DFT results

α-Al2O3 [R-3c], interstitial Ni, net spin 1 μB at charge +3 and 2 μB at charge +2 by HSE06 (remark: such values missed their lab check) → energy released on relaxing charge state +3 from the equilibrium geometry of charge state +2 to its own 1.34 eV, S (q = +3, from the q = +2 geometry) 18, effective phonon energy at charge +3, +3/+2 configuration coordinate 67 meV, energy released on relaxing charge state +2 from the equilibrium geometry of charge state +3 to its own 1.50 eV, S (q = +2, from the q = +3 geometry) 20, effective phonon energy at charge +2, +3/+2 configuration coordinate 68 meV
HfO2 [Pca21], N on O's site, on the O site with 3 Hf neighbours at a mean 2.10 Å, net spin 1 μB at charge 0 and 0 μB at charge -1, in a metastable form at charge -1 by DD-r2SCAN (remark: such values missed their lab check) → energy released on relaxing charge state 0 from the equilibrium geometry of charge state -1 to its own 1.26 eV, S (q = 0, from the q = -1 geometry) 36, effective phonon energy at charge 0, 0/-1 configuration coordinate 29 meV, energy released on relaxing charge state -1 from the equilibrium geometry of charge state 0 to its own 1.26 eV, S (q = -1, from the q = 0 geometry) 35, effective phonon energy at charge -1, 0/-1 configuration coordinate 31 meV
ordered Hf0.5Zr0.5O2 [Pc, no. 7], Sc–vacancy complex (Sc_Hf–Va_O), O site, 2 Hf + 1 Zr neighbours at a mean 2.11 Å, net moment 1 μB at charge -2 and 0 μB at charge -3, metastable form at charge -2 by DD-r2SCAN (remark: the pair isn't bound at some charges; such values missed their lab check) → energy released on relaxing charge state -2 from the equilibrium geometry of charge state -3 to its own 0.93 eV, S (q = -2, from the q = -3 geometry) 35, effective phonon energy at charge -2, -2/-3 configuration coordinate 20 meV, energy released on relaxing charge state -3 from the equilibrium geometry of charge state -2 to its own 0.85 eV, S (q = -3, from the q = -2 geometry) 27, effective phonon energy at charge -3, -2/-3 configuration coordinate 24 meV